Computed values

VO2 (P21/c) was studied in r2SCAN+U, where its theoretical minimum vertical gap between the valence and conduction bands equals 0.64 eV.
Cu1 O2 Pb1 (P-3m1, trigonal) was studied in r2SCAN+U+rVV10, where its theoretical minimum vertical gap between the valence and conduction bands equals 0.69 eV.